First-principles data

crystal	system	functional	lattice constant a [Å]	lattice constant b [Å]	lattice constant c [Å]	density [g/cm³]	mean distance to the nearest neighbour [Å]	shortest distance from O to its first shell of neighbours [Å]
monoclinic TaBiBa2O6	+1% uniaxial strain along [100]	PBEsol	10.49	6.000	6.101	8.097	2.161	1.996